First-principles data

Crystal & Symmetry & Case & Theory & Ionization energy [eV] \\
\hline
KCdAs & P4/nmm & (100) surface, 11.3 Å film & GGA-PBEsol & 3.4 \\
GeO$_{2}$ & - & thin film exposing the (001) face, roughly 10 Å in thickness, outermost O sites occupied by S & r²SCAN & 7.5 \\
B$_{2}$CS(110) & I$\bar{4}$2d & slab thickness = 8.8 Å & HSEsol & 5.5 \\
Zn2CdO3 & Cmc21 & (110) surface, 10.1 Å film & HSE06@PBE & 7.1 \\
MgSnCoF$_{6}$(11$\bar{2}$0) & P312 & slab thickness = 10.6 Å & HISS & 7.6 \\
Hf2TiO6 & P42/mnm & (001) surface, 4.7 Å film & r²SCAN & 4.4 \\
In$_{2}$GaAlSe$_{6}$(001) & C2/c & slab thickness = 10.5 Å & HSE & 6.5 \\
Cd5S2Se3 & Imm2 & (100) surface, 4.2 Å film & LDA & 6.1 \\